## reaction AlH2(acac)* → AlH2* + acac* on Al-terminated θ-CuAl2(001), acac: acetylacetonate
RPBE//rev-vdW-DF2 results
remark: DFT didn't follow the whole path
apparent activation barrier, referenced to the gas-phase reactant: 0.10 eV

## bond-breaking step that turns adsorbed AlClI$_2$ into adsorbed AlClI plus iodine adatom on Al/Co-terminated CoAl(110)
r²SCAN+rVV10//rev-vdW-DF2 results
remark: the same calculation in rev-vdW-DF2 missed its lab check; the slab's lower magnetic state isn't used
apparent activation barrier, referenced to the gas-phase reactant: -3.67 eV

## dissociation of adsorbed C$_2$H$_2$ into adsorbed CHC and H on CH$_3$C-precovered Rh(111) (4.0 CH$_3$C per nm²), 1.01 nm² of surface per periodic cell
optB88-vdW//rev-vdW-DF2 results
remark: the same calculation in rev-vdW-DF2 missed its lab check on clean surfaces' barriers; any barrier to entering the layer is left out
apparent activation barrier, referenced to the gas-phase reactant: -1.49 eV

## SiF$_3$I* dissociation into SiF$_2$I* and F* on the Si-terminated C49-TiSi$_2$(021) surface (a < c < b)
RPBE//rev-vdW-DF2 results
remark: the path may rise further; only an estimate, as no saddle converged
apparent activation barrier, referenced to the gas-phase reactant: 0.67 eV

## the reaction Mo(PhEt)2* → Mo(PhEt)* + PhEt* on Mo(110) precovered with 4.6 H per nm², 1.75 nm² cell, PhEt: ethylbenzene
rev-vdW-DF2 results
remark: this method missed its lab check on clean surfaces' barriers; the path may rise further; any barrier to entering the layer is left out; only an estimate, as no saddle converged
apparent activation barrier, referenced to the gas-phase reactant: -0.84 eV

## Me-amd* + SiCl$_3$* formation from SiCl$_3$N(C(CH$_3$)(NCH$_3$))(CH$_3$)* on (111)-oriented, Si-terminated CoSi$_2$, Me-amd: N,N'-dimethylacetamidinate
RPBE//rev-vdW-DF2 results
remark: only an estimate, as no saddle converged
apparent activation barrier, referenced to the gas-phase reactant: 1.89 eV

## reaction Ru(dmbd)(CO)3* → Ru(dmbd)(CO)2* + CO* on Ru(0001) precovered with 7.5 O per nm², 1.59 nm² cell, dmbd: 2,3-dimethylbutadiene
r²SCAN+rVV10//rev-vdW-DF2 results
remark: the same calculation in rev-vdW-DF2 missed its lab check on clean surfaces' barriers
apparent activation barrier, referenced to the gas-phase reactant: -2.66 eV
transition-state energy relative to that on the clean surface, both referenced to the gas phase: 1.56 eV

## bond-breaking step N$_2$H$_4$* → NH$_2$NH* + H* on fluorine-precovered iridium (111), 13.6 F nm⁻², 1.03 nm² of surface per periodic cell
r²SCAN+rVV10//rev-vdW-DF2 results
remark: the same calculation in rev-vdW-DF2 missed its lab check on clean surfaces' barriers; any barrier to entering the layer is left out
apparent activation barrier, referenced to the gas-phase reactant: -2.55 eV

## the reaction RhF6* → RhF5* + F* on Al/Rh-terminated RhAl(110) precovered with 11.9 H per nm², 1.01 nm² cell
optB88-vdW//rev-vdW-DF2 results
remark: the same calculation in rev-vdW-DF2 missed its lab check on clean surfaces' barriers; only an estimate, as no saddle converged; a reactant or product has no intact minimum
apparent activation barrier, referenced to the gas-phase reactant: -7.09 eV

## H transfer to the surface (SiH$_3$Cl* → SiH$_2$Cl* + H*) on the Si-terminated (112) slab of tetragonal MoSi$_2$ with a preadsorbed F layer of 14.5 atoms nm⁻², 1.24 nm² of surface per periodic cell
r²SCAN+rVV10//rev-vdW-DF2 results
remark: the same calculation in rev-vdW-DF2 missed its lab check on clean surfaces' barriers; the layer has a lower arrangement that the search missed; the surface itself rearranges; the layer rearranges into a higher form than its reference, and a lower one may exist; may include a further rebuilding of the surface
apparent activation barrier, referenced to the gas-phase reactant: 0.92 eV

## reaction Ni(tmeda)Cl2* → Ni(CH3N(CH3)CH2CHN(CH3)CH3)Cl2* + H* on Al/Ni-terminated NiAl(110) precovered with 12.2 Al per nm², 1.64 nm² cell, tmeda: tetramethylethylenediamine
RPBE//rev-vdW-DF2 results
remark: the surface itself rearranges; only an estimate, as no saddle converged; may be bound too weakly, as this method favours another spin
apparent activation barrier, referenced to the gas-phase reactant: 0.44 eV

## loss of one Cl atom from adsorbed SiCl$_3$N(CH$_3$)$_2$ to the surface, forming SiCl$_2$N(CH$_3$)$_2$* and Cl*, on Si-terminated TaSi$_2$(10$\bar{1}$2)
RPBE//rev-vdW-DF2 results
apparent activation barrier, referenced to the gas-phase reactant: 1.35 eV

## dissociation of Al(CH$_3$)$_3$* into Al(CH$_3$)$_2$* and CH$_3$* on the Al/Sc-terminated Al$_3$Sc(111) surface precovered with 10.3 Sc atoms per nm², 1.16 nm² of surface per periodic cell
rev-vdW-DF2 results
remark: this method missed its lab check on clean surfaces' barriers; the barrier may be too high, as the path starts above the reactants' lowest state
apparent activation barrier, referenced to the gas-phase reactant: -2.07 eV
transition-state energy relative to that on the clean surface, both referenced to the gas phase: -1.21 eV

## loss of one I atom from adsorbed SiCl$_3$I to the surface, forming SiCl$_3$* and I*, on Si-terminated NbSi$_2$(10$\bar{1}$2)
RPBE//rev-vdW-DF2 results
apparent activation barrier, referenced to the gas-phase reactant: 0.60 eV

## the reaction SiH3N(C(CH3)(NCH3))(CH3)* → SiH2N(C(CH3)(NCH3))(CH3)* + H* on Co(0001)
RPBE//rev-vdW-DF2 results
remark: it probably has a faster way to split; only an estimate, as no saddle converged; a reactant or product has no intact minimum
apparent activation barrier, referenced to the gas-phase reactant: 0.30 eV

## SiH$_3$CH$_2$CHCH$_2$ dissociation into CH$_2$CHCH$_2$ and SiH$_3$ on the Si-terminated (011) surface of IrSi (lattice axes b < a < c)
RPBE//rev-vdW-DF2 results
remark: it probably has a faster way to split
apparent activation barrier, referenced to the gas-phase reactant: 1.34 eV